Crystal & Symmetry & Method & Remark & ΔEf [eV per atom] & experimental value \\
\hline
Mg₂Y₃Tl & P-3m1 & DFT (PBEsol) & - & -0.25 & - \\
Cd₃S₂Se & C2/c & GAM & - & -0.35 & - \\
In4GaAs4P & R3m & mBEEF & - & -0.31 & - \\
Sc₃IrRhPb & I4/mmm & PET-MAD-S 1.6 (machine-learned potential) & - & -0.88 & - \\
Ti2SiGe & Pmc21 & DFT (PBEsol) & - & -0.75 & - \\
CsK2F3 & P-3m1 & hybrid DFT (HSE06) & - & -2.75 & - \\
manganese ditelluride & P-3m1 & SCAN+rVV10 & - & -0.38 & MnTe2 (cubic, Pa-3): formation enthalpy = -123.4 kJ/mol (298 K) \\
Hf₄GaGeB₂ & P-6m2 & DFT (r2SCAN) & - & -0.57 & - \\
LaZn₂SbAs & P4/nmm & hybrid DFT (HSE06) & - & -0.55 & - \\
BaBe2NiB2O6F2 & P-3 & DFT (r2SCAN) & - & -2.91 & - \\
Pt₂Si₃ & P6₃/mmc & DFT (PBEsol) & - & -0.56 & - \\
ScCuGe & P63/mmc & r2SCAN-L & doubtful: it includes the strain energy of another functional's geometry & -0.59 & - \\